DFT results

Ca3Y3P3Te2S (No. 8) by DFT-HSE06 -> formation enthalpy -1.81 eV atom⁻¹
Ti4Fe3Pd (No. 123), neutral V_Fe (site 2 of 3), 32-atom cell, from the pure elements by DFT-PBEsol -> ΔEf 1.44 eV
Ba2Si (Pnma), (010) surface, 5.3 Å film by DFT-PBEsol -> γ_surf 0.38 J/m²
Co2AsTe2 (P63/mmc), sheet, 1 layer by DFT (LDA) (remark: doubtful: it includes the strain energy of another functional's geometry) -> formation enthalpy -0.12 eV atom⁻¹
Cr2Pt6B, (111)-oriented film, about 14 Å thick (on the ordered crystal's own axes), with Mo for the outermost Cr by DFT-PBEsol -> computed band-gap energy 0.00 eV
Ag3Ga2AlSe6 (No. 82) by PET-OMat-S+D3(BJ) (machine-learned potential) -> volume per atom 24.5 Å^3/atom
Zr3S5Te (No. 157), 2D form, 2 layers by HISS -> IP 6.83 eV
Na4UO5(001) surface (No. 87), 9.2 Å film by vdW-DF-cx -> electron affinity 2.06 eV
MgCd4S5 (R3m), (11-20) surface, 6.2 Å film by DFT-PBEsol -> IP 5.92 eV
La2RhSi3 (No. 191), neutral La_Rh, 24-atom cell by DFT-PBEsol -> near-Fermi-level density of states (DOS, window half-width ≈ 0.4 eV) 0.470 states/eV per atom
Ba2ScPd4Sb3 (No. 115) by DFT-r2SCAN -> lattice parameter a 4.655 Å, lattice parameter c 11.17 Å
HfCu4Zn4 (No. 139), In_Zn, 1 in 12 by DFT (LDA) (remark: doubtful: it includes the strain energy of another functional's geometry) -> substitution energy 0.55 eV
CuO2Br(11-20) surface (No. 166), 4.7 Å film by DFT-HSE06 -> magnetic moment per atom 0.17 μ_B/atom
MgNiO3(0001) surface (No. 148), 18.0 Å film by DFT-r2SCAN -> computed minimum direct band gap 1.180 eV
AlCl3 (aluminium chloride) (No. 148), 2D form, 4 layers by HSE06+D3 -> electron effective mass m* 1.29 mₑ
Sr3Ta2O7 (No. 139), neutral V_Ta, 24-atom cell by DFT-HSE06 -> near-Fermi-level density of states (DOS, window half-width ≈ 0.4 eV) 0.260 states/eV per atom